formula, symmetry, case, theory, remark, result
β-Ga2O3, C2/m, "vanadium (V, which isn't a vacancy) on Ga's site, on the Ga site with 4 O neighbours at a mean 1.84 Å, net spin 0 μB at charge +2 and 1 μB at charge +1, in a metastable form at charge +1", DFT (r2SCAN), -, mass-weighted displacement ΔQ between the charge states (+2/+1) 1.99 amu^½ Å; largest displacement of an atom between the charge states (+2/+1) 0.15 Å
alpha-quartz silica, -, "P–vacancy defect pair (P_Si–V_Si), net spin 0 μB at charge -1 and 1 μB at charge -2", DD-r2SCAN, one charge is never the lowest (negative U), mass-weighted displacement ΔQ between the charge states (-1/-2) 10.53 amu^½ Å; largest displacement of an atom between the charge states (-1/-2) 1.40 Å
zinc-blende Si0.5Ge0.5, -, "P–vacancy defect pair (P_Si–V_Si), an ordered alloy, net spin 1 μB at charge -2 and 0 μB at charge -3", DD-r2SCAN, the same atoms are lower as another defect, mass-weighted displacement ΔQ between the charge states (-2/-3) 2.53 amu^½ Å; largest displacement of an atom between the charge states (-2/-3) 0.12 Å
diamond cubic silicon, Fd-3m, "Au–Li defect pair (Au_Si–Li_i), net spin 2 μB at charge 0 and 1 μB at charge -1", hybrid DFT (HSE06), the spin is unsure, mass-weighted displacement ΔQ between the charge states (0/-1) 1.74 amu^½ Å; largest displacement of an atom between the charge states (0/-1) 0.08 Å